## LiNO3 [#167]
r²SCAN0 results
calculated band gap: 6.47 eV